Simulation summary

crystal & system & functional & Bader partial charge on the reacting Ru atom in the transition-state structure [e] & Bader partial charge on the reacting C atom in the transition-state structure [e] & Bader partial charge on the reacting H atom in the transition-state structure [e] \\
\hline
pristine Ru(0001) & reaction Hf(MeCp)2Me(OMe) → C14H19HfO* + H* (by C-H scission; Hf(MeCp)2Me(OMe) = methoxo(methyl)bis(methylcyclopentadienyl)hafnium) at a full inhibitor layer of bis(dimethylamino)dimethylsilane (bound by SiMe2(NMe2)2 → SiC6H17N2* + ½ H2; 1.9 per nm²), less one molecule per cell,, 1.57 nm² of surface per supercell & r2SCAN+rVV10 & 0.05 & -0.25 & -0.03 \\